DFT results

clean Co(0001), ordered monolayer of the alcohol C4H10O (R-OH → RO* + ½ H2, R = butyl), 5.44 molecules per nm², 2 per cell by BEEF-vdW on rev-vdW-DF2 geometries (remark: not checked against measurements; uncertain by about 0.2 μB) => adsorption-induced change in the spin magnetic moment of the ferromagnetic slab 0.1 μB per molecule